Computed values

Compound, Symmetry, Case, Functional, Remark, Result, experiment
L12 Fe₃Ga, No. 221, -, WC, without LO-TO splitting, highest optical phonon frequency at Γ 294 1/cm, -
tetragonal Co7 Pd6 Pt1, No. 123, at 16 GPa, DFT (PBEsol), -, calculated E_gap 0.00 eV, -
rock-salt ZrN, -, -1.5% biaxial strain in the (001) plane, MACE-MPA-0 (machine-learned potential), without LO-TO splitting, highest optical phonon frequency at Γ 446 1/cm, -
trigonal N3 Sc2 Y1, No. 164, +1% uniaxial strain along [0001], DFT (PBEsol), -, "energy relative to the unstrained structure 1.370 meV/atom; σ (uniaxial, tension positive) 3.661 GPa", -
ScPb2SbO6, Fm-3m, -, DFT-LDA, -, E_form -2.24 eV/atom, -
Li2TaNbO6, R-3, "+2.4% biaxial strain in the (0001) plane, other dimensions held", DFT (PBEsol), -, mean NN distance 2.012 Å; minimum distance from Nb to its nearest neighbors 1.994 Å; longest Nb bond length in the first coordination shell 1.994 Å, -
TiNbCo4Al2, P-4m2, -0.5% biaxial strain in the (001) plane, DFT (PBE), "doubtful: the average over energy may be far from the value at the Fermi level itself, and can even change the other way", DOS near EF (about ±0.2 eV) 0.905 states/eV per atom, -
orthorhombic O5 Ta2, No. 59, -, HSE06@PBE, -, calculated E_gap 4.09 eV, O5 Ta2 (phase not stated): band gap 4.0 eV (approximate)
tetragonal Hf1 O4 Ta1, No. 115, -, revPBE, -, calculated E_gap 0.00 eV, -
tetragonal Al4 As1 P3, No. 115, -, PET-OMat-S+D3(BJ) (machine-learned potential), -, GH 44.33 GPa; Hill Young's modulus EH 113.1 GPa; single-crystal elastic constant C11 152.7 GPa; single-crystal elastic constant C12 35.01 GPa; single-crystal elastic constant C13 64.21 GPa; single-crystal elastic constant C33 123.2 GPa, -
CdZnSe2, P3m1, -, DFT (PBEsol), -, length of lattice vector a 4.128 Å; c 6.838 Å; density 5.523 g/cm3; mean NN distance 2.493 Å, -
tetragonal In1 N2 Sc1, No. 123, -1% uniaxial strain along [110], DFT (PBEsol), -, conduction-band effective mass 0.12 m_e, -
tetragonal Hf1 O4 V1, No. 123, at 12 GPa, DFT (PBEsol), -, ΔV/V0 -3.981 %, -
BaAl2HfO6, R32, -, vdW-DF-C09, doubtful: it includes the strain energy of another functional's geometry, E_form -3.31 eV/atom, -
cubic Mn2 Te4 Zn1, No. 227, "+1.5% biaxial strain in the (111) plane, other dimensions held", CHGNet 0.3.0 (machine-learned potential), -, energy relative to the unstrained structure 2.899 meV/atom; mean in-plane stress σ∥ (positive = tensile) 1.121 GPa, -
HgAs2O6, P-31m, -, DFT (PBEsol), -, bulk elastic modulus 139 GPa, -
monoclinic Cu2 Ni1, No. 12, -, EAM (force field), -, volume 11.5 Å3/atom, -
tetragonal O2 Sn1 Zn1, No. 99, -, PBE+D3(BJ), -, length of lattice vector a 3.880 Å; c 4.468 Å; density 5.335 g/cm3; mean NN distance 2.071 Å, -
cubic Fe1 Si1 Zn2, No. 225, -, DFT (r2SCAN), not the ground state, magnetic moment per atom 0.54 μ_B/atom, -
hexagonal Ag1 K5 S3, No. 189, "+3% biaxial strain in the (0001) plane, other dimensions held", DFT (PBEsol), doubtful, static k value 10.7, -
rhombohedral Co3 Pd1 Si4, No. 146, -1% biaxial strain in the (10-10) plane, DFT (PBEsol), -, DOS near EF (about ±0.2 eV) 0.414 states/eV per atom; energy relative to the unstrained structure 2.732 meV/atom; mean in-plane stress σ∥ (positive = tensile) -3.838 GPa, -
trigonal C1 Si1, No. 156, -, DFT (PBE), -, DOS near EF (about ±0.2 eV) 0.273 states/eV per atom, -
orthorhombic O3 W1, No. 63, -2% uniaxial strain along [100], DFT (r2SCAN), -, conduction-band effective mass 0.36 m_e, "unstrained O3 W1 (P21/c): electron mass 0.9 m_e (298 K, approximate value)"
orthorhombic In1 Ni1 Sb1, No. 33, -, DFT (PBE), -, volume 21.3 Å3/atom, -